DFT results

Within DFT-r2SCAN, InAg2BaSe4 (100) in No. 121 (t_film = 10.8 Å) is found to have an E_vac − E_F of 5.81 eV.